A C atom (bonded to 4 Si at 1.86 to 1.89 Å; 2.2 Å from the defect's centre; 6.8 Å into the 4H-SiC from the interface) at interstitial H (charge -1; 6.8 Å into the 4H-SiC from the interface) in a stack of 4H-SiC(11-20) surface covered with nitrided SiO2 was studied in PBEsol ΔSCF on HSE06 geometries (remark: atoms' shifts narrowly missed their lab check; one small model of the interface), where its C 1s BE shift (reference: mean peak position inside defect-free 4H-SiC) equals -0.65 eV, its initial-state term of the C 1s XPS chemical shift, measured from the mean peak position within the 4H-SiC of the defect-free model equals -0.64 eV and its C 1s CLS, final-state part (ref. mean line inside defect-free 4H-SiC) equals -0.01 eV.
A C atom (in CH3O; bonded to 3 H and O) of reacted HCHO (turned into CH3O (with H from the slab, on Si)) on H-terminated Si0.5Ge0.5(100)-(2×1) (one H per dimer atom) (surface coverage 0.82 nm⁻²) was studied in PBEsol ΔSCF on r2SCAN+rVV10 geometries (remark: not checked against measurements; one random arrangement of the alloy; other products may be lower), where its chemical shift of the carbon 1s binding energy relative to carbon bound to 2 H and O in HCHO vapour equals -3.81 eV.